Simulation summary

We ran SevenNet-0 (machine-learned potential) on TiHfAu in P4/nmm (remark: doubtful: it relaxed to a cell whose proportions differ from the given one's by over 8%; without LO-TO splitting) and found that its highest Γ-point phonon frequency is 182 cm⁻¹.
When Ga2Al2PSbAs2 in Fmm2 is calculated with GFN1-xTB (tight binding), the volume per atom is 23.4 Å3/atom.
When Ba1 Pt1 Zn1 in P63/mmc, hexagonal (+2% uniaxial strain along [11-20]) is calculated with PBEsol, the electronic DOS in a window of about ±0.2 eV centered on the Fermi energy is 0.454 states/eV per atom, the strain energy per atom is 1.316 meV/atom and the σ (uniaxial, tension positive) is 0.932 GPa.
When B4 Sc1 V1 in P6/mmm, hexagonal is calculated with LDA, the bulk elastic modulus is 257 GPa.
When Al1 In1 Ni2 Pt2 Ti2 in P-4m2, tetragonal (at 3 GPa) is calculated with PBEsol, the minimum optical phonon frequency ω_min at the Γ point (imaginary modes negative) is 69.19 cm⁻¹.
When Mg1 Pb1 S1 Se1 in R3m, rhombohedral is calculated with PET-MAD-S 1.6 (machine-learned potential), the bulk elastic modulus is 58 GPa.
We ran PBEsol on As2 Ba1 Li1 Sc1 in I-4m2, tetragonal and found that its Debye temperature ΘD from the average sound velocity is 267.4 K.
When Cd2 Mg1 Te3 in Cmc21, orthorhombic (-0.75% uniaxial strain along [001]) is calculated with TM, the strain energy per atom is 0.326 meV/atom and the σ (uniaxial, tension positive) is -0.353 GPa.